DFT (r2SCAN) predicts that a hydrogen–hydrogen defect pair (H_{i}–H_{i}) in BN (space group F-43m, no. 216) (charge 0) (remark: such values missed their lab check) has an initial-state N 1s binding-energy shift from the perfect crystal (mean over 3 atoms 1.5 Å from the defect's centre) of 0.07 eV, an initial-state N 1s binding-energy shift from the perfect crystal (one atom 2.3 Å from the defect's centre) of 0.28 eV and an initial-state N 1s binding-energy shift from the perfect crystal (mean over 3 atoms 2.7 Å from the defect's centre) of -0.08 eV.
DFT (r2SCAN) gives a fluorine–hydrogen defect pair (F_{O}–H_{i}) in Si2N2O (space group Cmc21, no. 36) (charge -2) (remark: such values missed their lab check) an initial-state N 1s binding-energy shift from the perfect crystal (one atom 3.7 Å from the defect's centre) of -1.39 eV and an initial-state O 1s binding-energy shift from the perfect crystal (one atom 3.9 Å from the defect's centre) of -1.14 eV.
DFT (r2SCAN) predicts that a carbon–titanium defect pair (C_{N}–Ti_{Si}) in beta-Si3N4 (charge -1, on the N site with 3 Si at 1.73 to 1.74 Å) (remark: such values missed their lab check) has an initial-state N 1s binding-energy shift from the perfect crystal (mean over 2 atoms 2.3 Å from the defect's centre, the lower in value of 2 sorts there) of -1.23 eV, an initial-state N 1s binding-energy shift from the perfect crystal (one atom 2.3 Å from the defect's centre, the higher in value of 2 sorts there) of -1.11 eV, an initial-state Si 2p binding-energy shift from the perfect crystal (mean over 2 atoms 2.4 Å from the defect's centre) of -1.21 eV, an initial-state Si 2p binding-energy shift from the perfect crystal (one atom 3.0 Å from the defect's centre) of -0.66 eV, an initial-state Si 2p binding-energy shift from the perfect crystal (mean over 2 atoms 3.1 Å from the defect's centre) of -0.72 eV and an initial-state N 1s binding-energy shift from the perfect crystal (mean over 2 atoms 3.1 Å from the defect's centre) of -0.65 eV.
DFT (r2SCAN) gives F on N's site next to Mg on Ga's site in wurtzite GaN (space group P63mc) (charge +1) (remark: such values missed their lab check) an initial-state N 1s binding-energy shift from the perfect crystal (mean over 3 atoms 2.5 Å from the defect's centre) of -0.40 eV, an initial-state N 1s binding-energy shift from the perfect crystal (mean over 3 atoms 3.3 Å from the defect's centre) of 0.63 eV, an initial-state N 1s binding-energy shift from the perfect crystal (mean over 2 atoms 3.8 Å from the defect's centre) of 0.67 eV and an initial-state N 1s binding-energy shift from the perfect crystal (mean over 2 atoms 4.0 Å from the defect's centre) of 0.67 eV.